Ge$_{3}$Te (P4/mmm, #123) / r²SCAN / formation enthalpy 0.29 eV per atom
BaRhCoP$_{2}$ (I$\bar{4}$m2, #119) / r²SCAN / formation enthalpy -0.95 eV per atom
SrMgScPt$_{2}$ (I$\bar{4}$m2, #119) / r²SCAN+rVV10 (remark: doubtful: it includes the strain energy of another functional's geometry) / formation enthalpy -0.96 eV per atom
AgGaSnO4 (I-4) / SevenNet-0 (machine-learned potential) / formation enthalpy -1.27 eV per atom
La$_{5}$YAl$_{2}$C$_{2}$ (I4/mmm, #139) / SCAN+rVV10 (remark: doubtful: it includes the strain energy of another functional's geometry) / formation enthalpy -0.32 eV per atom
Ba2Cu2HfSe5 (C2/m) / PBEsol / formation enthalpy -1.30 eV per atom
ScRhIn$_{5}$ (P4/mmm, #123) / r²SCAN / formation enthalpy -0.46 eV per atom
ScZrSnC (P-6m2) / r²SCAN / formation enthalpy -0.88 eV per atom
HfFeIrIn (F-43m) / HSE06 / formation enthalpy -0.34 eV per atom
AgSn (Pmma, #51) / PBEsol / formation enthalpy 0.05 eV per atom
Pt$_{2}$AgB (Cmmm, #65) / MS-PBEl (remark: doubtful: it includes the strain energy of another functional's geometry) / formation enthalpy -0.01 eV per atom
Na$_{3}$PS$_{3}$ (R3m, #160) / r²SCAN / formation enthalpy -1.01 eV per atom